First-principles data

rVV10 gives Li$_{\mathrm{Ag}}$ in cubic AgAl$_{7}$ (No. 225) (substituted fraction x = 1/4) a substitution energy of -0.41 eV.

GGA-PBEsol predicts that Ag substituting for Cd (site 2 of 3) in MgCdS2 (P3m1) (1 in 9) has a substitution energy of 2.00 eV.

r2SCAN+SOC gives Nb substituting for Sc (8-fold site) in Sc5Si3 (P63/mcm) (1 in 30) (remark: doubtful: it includes the strain energy of another functional's geometry) a substitution energy of 0.50 eV.

r²SCAN predicts that N$_{\mathrm{O}}$ (site 1 of 3) in monoclinic YCrO$_{4}$F (No. 12) (substituted fraction x = 1/16) has a substitution energy of 4.63 eV.

GGA-PBEsol gives In substituting for V in Fr2VBr6 (Fm-3m) (1 in 4) a substitution energy of 0.54 eV.

PET-MAD-S 1.6 (machine-learned potential) gives Cu$_{\mathrm{Zn}}$ (next to 2 Zn) in triclinic Sr$_{3}$Zn$_{3}$Ga (No. 2) (substituted fraction x = 1/12) a substitution energy of 0.41 eV.

GGA-PBEsol gives Fe$_{\mathrm{Ga}}$ in hexagonal V$_{2}$GaC (No. 194) (substituted fraction x = 1/8) a substitution energy of 1.27 eV.

r2SCAN+SOC gives Pt$_{\mathrm{Ru}}$ in tetragonal Ru$_{2}$Al$_{3}$ (No. 139) (substituted fraction x = 1/10) a substitution energy of -0.83 eV.

HSE predicts that F$_{\mathrm{O}}$ (next to 2 Ir and 1 Ru) in orthorhombic RuIrO$_{4}$ (No. 65) (substituted fraction x = 1/16) has a substitution energy of -0.39 eV.

SOGGA predicts that Rh$_{\mathrm{Nb}}$ in A15 triniobium aluminide (substituted fraction x = 1/24) (remark: doubtful: it includes the strain energy of another functional's geometry) has a substitution energy of -1.25 eV.

HSE06+D3(BJ) predicts that Sb substituting for Te (next to 3 Al) in Ga3AlTeSe3 (P3m1) (1 in 6) (remark: doubtful: it includes the strain energy of another functional's geometry) has a substitution energy of 1.76 eV.

GGA-PBEsol predicts that Ga substituting for Fe in rhombohedral BiFeO3 (R3c) (1 in 8) has a substitution energy of -1.26 eV.

GGA-PBEsol predicts that Ge$_{\mathrm{Ga}}$ in tetragonal NbPt$_{9}$Ga$_{2}$ (No. 123) (substituted fraction x = 1/4) has a substitution energy of 0.80 eV.

r2SCAN+D3(BJ)-ATM predicts that Sb$_{\mathrm{Si}}$ in pyrochlore indium pyrosilicate (substituted fraction x = 1/8) has a substitution energy of 5.99 eV.

HSE gives Fe$_{\mathrm{Cu}}$ in wurtzite-stannite CZGS (No. 31) (substituted fraction x = 1/8) (remark: doubtful: it includes the strain energy of another functional's geometry) a substitution energy of 0.39 eV.

GGA-PBEsol predicts that P$_{\mathrm{Se}}$ in monoclinic ordered Cd$_{0.5}$Hg$_{0.5}$S$_{0.75}$Se$_{0.25}$ (No. 6) (substituted fraction x = 1/4) has a substitution energy of 1.43 eV.

vdW-DF2 gives Ta$_{\mathrm{Mo}}$ (site 1 of 2) in alpha-nickel(II) molybdate (No. 12) (substituted fraction x = 1/4) (remark: doubtful: it includes the strain energy of another functional's geometry) a substitution energy of -1.66 eV.

r²SCAN predicts that Au$_{\mathrm{Ru}}$ in tetragonal RuIrCo (No. 107) (substituted fraction x = 1/9) has a substitution energy of 0.80 eV.

r²SCAN predicts that Bi substituting for Ge (next to 5 Ge, 2 Ta and 3 W) in Ta2WGe6 (C222) (1 in 24) has a substitution energy of 2.51 eV.

HSE gives Cl$_{\mathrm{Te}}$ in monoclinic Cu$_{2}$HgGeSe$_{2}$Te$_{2}$ (No. 5) (substituted fraction x = 1/8) a substitution energy of 0.29 eV.

r²SCAN gives Ge$_{\mathrm{C}}$ in rhombohedral Sc$_{2}$C$_{3}$N$_{6}$ (No. 167) (substituted fraction x = 1/12) a substitution energy of 2.87 eV.

rVV10 gives In$_{\mathrm{Ca}}$ in tetragonal calcium dichloride (CaCl$_{2}$) (No. 136) (substituted fraction x = 1/8) (remark: doubtful: it includes the strain energy of another functional's geometry) a substitution energy of 5.05 eV.

r2SCAN+D3(BJ) predicts that Se$_{\mathrm{Br}}$ in orthorhombic titanium(III) oxybromide (TiOBr) (No. 59) (substituted fraction x = 1/8) (remark: doubtful: the cells may differ in a second way, such as a distortion that only some of them made, so their differences needn't come from the stated change) has a substitution energy of 0.72 eV.

r2SCAN+rVV10 gives Se substituting for O (site 2 of 2) in Ta2VO6 (P42/mnm) (1 in 24) (remark: not the ground state; doubtful: it includes the strain energy of another functional's geometry) a substitution energy of 6.26 eV.